Computed values

cubic Sc2Zr6SO (Fm-3m)
functional: SCAN
calculated band gap: 0.0 eV

hexagonal NbSe (P6_3/mmc)
functional: DFT (LDA)
calculated band gap: 0.0 eV